Calculated properties

α-cristobalite SiO2(101) with 4.9 single Si-OH groups per nm², etch step (*O)3Si(OH) + H2O(g) + H2O(g) → (*O)2Si(OH)2 + *OH + H2O(g) (H2O breaking the Si-O back bond, with a second H2O as the proton's relay), lateral cell area of 1.63 nm²; ωB97M-V//r2SCAN+rVV10 (remark: not checked against measurements); co-adsorption energy of both molecules before reaction (negative if bound) -1.38 eV; reaction energy (from the separated reactants to the separated products) 0.38 eV; reaction energy (from the separated reactants to the separated products, at the best site found) -0.12 eV; reaction energy (from the separated reactants to the adsorbed products, before desorption) 0.00 eV